Calculated properties

## Mg3ZnO4 [Imm2]
rigid-ion Morse (force field) results
volume: 11 Å³/atom

## Li₃PSe₄ [#121]
DFT-HSE06 results
volume: 23 Å³/atom

## AuV₂ [#69]
DFT-PBEsol results
volume: 14 Å³/atom

## C₂InZnZr₄ [#187]
DFT-PBEsol results
volume: 17 Å³/atom

## Ag2Au2Sn [Cm]
HISS results
volume: 19 Å³/atom

## Ag3Au5Sn [Imm2]
DFT-PBEsol results
volume: 17 Å³/atom

## AgSn2Bi [Cmcm]
DFT-r2SCAN results
volume: 26 Å³/atom

## Zr6MnCu [Cmmm]
PET-OMat-S (machine-learned potential) results
volume: 20 Å³/atom